Computed values

Compound & Space group & Theory & Long-wavelength index of refraction & ε∞ & Index of refraction at 589 nm & Birefringence Δn at long wavelengths & Birefringence at 589 nm & Threshold energy for direct absorption of 1 per micrometer [eV] \\
\hline
Tl2CuI3 & Pnnm & r2SCAN+rVV10 shifted to the HSE06 gap & 2.46 & 6.07 & 2.63 & 0.053 & 0.073 & 3.18 \\